{"compound": "Y2Pt4P3", "space_group": "#119", "method": "r2SCAN meta-GGA", "elastic constant C11 [GPa]": 243, "elastic constant C12 [GPa]": 110, "elastic constant C13 [GPa]": 119, "elastic constant C33 [GPa]": 264, "elastic constant C44 [GPa]": 27.3, "elastic constant C66 [GPa]": 18.1}